formula & case & method & remark & result \\
\hline
Co diffusion along the coincidence interface of Ru(0001) with Ti-terminated TiN(111) & matched at 16:13 surface cells, rotated by 13.9°, TiN strained by 0.3% and 0.3% & DFT-PBEsol & the same calculation in r2SCAN missed its lab check; an idealized interface & Q along [2$\bar{1}$$\bar{1}$0] (formation + migration) 4.42 eV; Q along [01$\bar{1}$0] (formation + migration) 4.42 eV; activation energy in the easiest direction minus the bulk value -0.78 eV; Q$_{gb}$ − Q$_{v}$ + E$_{seg}$ (minimum over directions, E$_{seg}$ < 0 for segregation) -1.20 eV \\
GB diffusion of Zr in the Σ5 (210)[001] symmetric tilt GB of fcc Rh & - & RPBE & the same calculation in r2SCAN missed its lab check & Q along [001] (formation + migration) 2.09 eV; Q along [1$\bar{2}$0] (formation + migration) 2.39 eV; activation energy in the easiest direction minus the bulk value -1.13 eV; Q$_{gb}$ − Q$_{v}$ + E$_{seg}$ (minimum over directions, E$_{seg}$ < 0 for segregation) -1.70 eV \\